Computed values

Formula	Case	Method	Remark	Energy with respect to surface-adsorbed H [eV]
interstitial hydrogen in the subsurface region of stepped Ir(211)	11 H* per cell, areal density 15.1 nm⁻², weakest-binding one moved to its minimum-energy site 2.15–4.3 Å under the surface, other H* staying adsorbed	BEEF-vdW on rescaled rev-vdW-DF2 geometries	the same calculation in rev-vdW-DF2 missed its lab check on pure metals	1.39